DFT results

With HSE06 hybrid DFT, we obtain for As at the Si position (site 3 of 3) in CoPt3Sc2Si4 (P-4m2, #115) (1 out of 16) a N(E) within ~0.4 eV of E_F of 0.319 states/eV per atom. Calculations on the (110) Al2CuNi surface (Fm-3m, #225) (d_slab = 4.1 Å) with HISS (remark: doubtful) yield a N(E) within ~0.2 eV of E_F of 0.207 states/eV per atom. Calculations on the neutral Se vacancy (site 2 of 2) in Ge5S2Se2Te (Cm, #8) (calculated in a cell of 30 atoms) with HSE06 hybrid DFT yield a calculated HOMO-LUMO gap of 0.000 eV. With r2SCAN meta-GGA, we obtain for the neutral Au vacancy in AuY2Zn (P4/mmm, #123) (calculated in a cell of 32 atoms) an avg. 1NN radial relaxation around the defect (+ outward, − inward) of -0.012 Å and a maximum host-atom displacement of 0.051 Å.